formula	space group	theory	result	expt.
V6CrAl2	P-3m1, No. 164	r2SCAN meta-GGA	ρλ figure of merit along the worst transport axis 28.6 ×10⁻¹⁶ Ω m²	-
sodium molybdate	Fd-3m, No. 227	HSE06 hybrid DFT	calculated E_gap 6.0 eV	optical gap = 4.57 eV (absorption edge from [F(R)hv]^2 plot, UV-Vis diffuse reflectance)
C16H10ClN3O2Zn	P21/m	r²SCAN+rVV10	hole effective mass along the b axis 1.2 m_0; m* of holes at 6° from the c-axis 1.8 m_0; hole effective mass at 6° from the normal to the bc plane 17 m_0	-
Sr2AlPaO6	P21/c, No. 14	r²SCAN shifted to the HSE06 gap	photon energy hν at the 1 per micron onset of direct absorption 5.43 eV; calculated onset–gap separation (E_onset − E_gap) 0.06 eV; photon energy hν at the 10 per micron onset of direct absorption 6.15 eV; optical absorption coefficient for vertical transitions at a wavelength of 589 nm 0.00 per μm; photovoltaic efficiency limit of a 0.5 μm film from direct optical transitions 0.0 %	-